Simulation summary

Within AM05, Al2NP (P3m1) (biaxially strained by +2% in the (0001) plane) (remark: without LO-TO splitting) is found to have a top zone-centre optical mode of 646 1/cm.
Ca4CSeI2 (C2/m) was studied in HSE06@PBE, where its calculated direct band gap equals 1.819 eV.
Nb3Ge (niobium-germanium) (Pm-3m) was studied in SCAN, where its ΔE_f equals -0.26 eV per atom.
Within SCAN, Cd5S4Se (I-4m2) is found to have a calculated band gap E_g of 1.34 eV.
Within DFT-PBEsol, Mn2STe (Pm) (-0.75% uniaxial strain along [100]) (remark: doubtful: the gap is so narrow that the bands may be inverted) is found to have a m_h* (harmonic average over directions) of 0.707 m_0.
Within LAK, Pt4GeV (P-6m2) (biaxially strained by -1.2% in the (0001) plane) is found to have a spin polarisation in the vicinity of the Fermi level of 48.29 % and a largest atomic spin magnetic moment of 1.488 μB.
Within DFT-PBE, AlCu intermetallic (R-3m) ((10-10) in-plane biaxial strain of +1%, no out-of-plane cell relaxation) is found to have an average nearest-neighbour interatomic distance of 2.582 angstrom, a shortest Al–X distance (X in the first shell) of 2.582 angstrom and a first-shell Al bond distance (max.) of 2.864 angstrom.
B2 iron rhodium (Pm-3m) ((001) in-plane biaxial strain of -4.5%, no out-of-plane cell relaxation) was studied in DFT-PBEsol, where its net spin moment equals 1.99 Bohr magnetons per atom. Experiment gives unstrained FeRh (CsCl-type, Pm-3m) a saturation moment per atom of 1.85 μB (polycrystal, 52.0 at.% Rh; high-temperature ferromagnetic phase, extrapolated to 0 K, magnetization).
strontium titanium ruthenium oxide (Sr2TiRuO6) (P4/mmm) (biaxially strained by +1.5% in the (001) plane) was studied in PET-OMat-S (machine-learned potential), where its atomic volume equals 12.6 Å³/atom.
lithium rhodium arsenide (LiRh2As) (Fm-3m) was studied in DFT-r2SCAN, where its average DOS within approximately ±0.2 eV of the Fermi level equals 0.541 states/eV per atom and its average v_F equals 2.939 10⁵ m/s.
cobalt indium nitride (Co3InN) (Pm-3m) (+1% [111] uniaxial strain) was studied in DFT-PBE, where its atomic volume equals 11.5 Å³/atom.
Within DFT-r2SCAN, zirconium aluminum carbide (ZrAl5C6) (C2/m) (under +1.5% shear between [010] and [001]) is found to have an average nearest-neighbour interatomic distance of 2.122 angstrom, a shortest C–X distance (X in the first shell) of 2.085 angstrom and a first-shell C bond distance (max.) of 2.247 angstrom.